First-principles data

| crystal | case | functional | remark | optical effective mass m*_opt of the dopant-free host with as many holes and a uniform neutralizing background [mₑ] | unscreened plasma energy of the undoped host at the same hole concentration with a jellium background [eV] |
|---|---|---|---|---|---|
| InAlP2 (space group P-4m2) in which Mg replaces 6.25% of the Al atoms (6.8×10²⁰ cm⁻³) | ordered alloy, periodically repeated neutral dopants, lattice constants fixed at the undoped r2SCAN values, no SOC | TASK on r2SCAN geometries | the same calculation in HSE06 missed its lab check | 0.651 | 1.20 |